Calculated properties

hexagonal La2O2S (P-3m1) by r2SCAN -> magnetization M 0.00 μ_B/atom